Task: estimate the r²SCAN result for CaLaPd2As2 (calcium lanthanum palladium arsenide) (P-3m1).
Answer: computed bandgap 0.00 eV